Calculated properties

YAlGe (yttrium aluminum germanide) (Cmcm) by DFT (r2SCAN) -> G-modulus 62 GPa, E-modulus 150 GPa
Ni8Co3GeP8O32 (P1) by r²SCAN+U -> G-modulus 48 GPa, E-modulus 124 GPa
Ca2TiO4 (calcium titanium oxide) (Fd-3m) by DFT (r2SCAN) -> G-modulus 64 GPa, E-modulus 166 GPa
Ta5Ga3 (I4/mcm) by DFT (r2SCAN) -> G-modulus 95 GPa, E-modulus 244 GPa